DFT results

[LDA] CoNi3Mn4 (space group Im-3m) (remark: doubtful: it includes the strain energy of another functional's geometry): energy relative to the composition-weighted average of NiMn and CoMn in their Pm-3m forms = 13.89 meV per atom